r2SCAN+rVV10 predicts that EuHg<sub>7</sub>Zn<sub>8</sub>Se<sub>8</sub>S<sub>8</sub> (R3m) has a calculated bandgap of 0.00 eV.
HSE06 gives GaAlSe<sub>3</sub> (I4<sub>1</sub>/amd) a calculated bandgap of 1.81 eV.